Computed values

We ran HSE06 hybrid DFT on NbTa2 (space group Fd-3m) and found that its calculated band gap is 0.00 eV.
When monoclinic ordered Y2Sc0.5In0.5N3 (space group #6) is calculated with r2SCAN meta-GGA, the calculated band gap is 1.02 eV.